{"compound": "hafnium on the gallium site near the interface of a-HfO2 on a-InGa3Zn2O8", "system": "within a-InGa3Zn2O8, 3.8 Å beyond interface 1, first shell of 5 O", "method": "HISS", "remark": "one site in one model; shallow levels aren't counted", "stable charge across the gap of amorphous InGa3Zn2O8 [e]": 1}
{"compound": "boron interstitial close to the amorphous Al2O3/amorphous InGa3Zn2O8 interface", "system": "1.4 Å into the amorphous InGa3Zn2O8 from interface 2, bonded to 4 O at charge +3, bonded to 1 Ga + 2 O at charge +1", "method": "HISS", "remark": "one site in one model; shallow levels aren't counted; includes a wider rearrangement of the stack; its depth differs with its charge", "stable charge across the gap of amorphous InGa3Zn2O8 [e]": 3}